First-principles data

## lead zirconium oxide (PbZr₂O₂) in I4/mmm, No. 139
r2SCAN results
magnetic moment per atom: 0.00 Bohr magnetons per atom

## Fe₄Co₃Al₁₄ intermetallic in P4/mnc, No. 128
r2SCAN results
remark: the magnetic order is undecided
magnetic moment per atom: 0.44 Bohr magnetons per atom

## barium palladium silicide (BaPd₃Si₅) in C2/m, No. 12
r2SCAN results
magnetic moment per atom: 0.00 Bohr magnetons per atom

## gallium carbide (Ga₅C₄) in P2₁, No. 4
r2SCAN results
magnetic moment per atom: 0.00 Bohr magnetons per atom